Computed values

Within HSE06 hybrid DFT, Ru4NiAl3Ge2 (C2/m) is found to have a calculated E_g of 0.00 eV.
Within HSE06 hybrid DFT, the (11-20) surface of SiSn (P63mc) (6.3 Å film, hydrogen-capped) is found to have a calculated E_g of 2.62 eV.
Within HSEsol+SOC, Hf3Zr3Ga2O2 (Cm) is found to have a calculated E_g of 0.00 eV.
Within vdW-DF-C09, the (110) surface of AuCu2Zn (Pmm2) (slab thickness = 4.3 Å) is found to have a calculated E_g of 0.00 eV.
Within HSE06 hybrid DFT, the (110) surface of NaRaIrH6 (F-43m) (slab thickness = 8.4 Å) (remark: doubtful: the cells may differ in a second way, such as a distortion that only some of them made, so their differences needn't come from the stated change) is found to have a calculated E_g of 4.02 eV.
Within HISS, the (101) surface of Pt2AgGa2 (P4/mbm) (10.5 Å film) is found to have a calculated E_g of 0.00 eV.
Within HSE06 hybrid DFT, the (100) surface of RbBa2TaO5 (Immm) (6.1 Å film) is found to have a calculated E_g of 3.10 eV.
Within HSEsol, the (110) surface of Sr4Cu2Al3 (C2/m) (slab thickness = 11.7 Å) is found to have a calculated E_g of 0.00 eV.
Cu2WSe4 (P-42m) was studied in DD-RSH-CAM, where its calculated E_g equals 1.92 eV.
The (10-10) surface of ordered W1.5Mo1.5Al (R32) (slab thickness = 6.0 Å) was studied in HISS, where its calculated E_g equals 0.00 eV.
ordered Mg0.5Zn0.125Cd0.375Te (C2) was studied in HSE06 hybrid DFT, where its calculated E_g equals 2.43 eV.
Within HSE06 hybrid DFT, the (11-20) surface of Zr4GaPN2 (P-6m2) (slab thickness = 5.0 Å) is found to have a calculated E_g of 0.00 eV.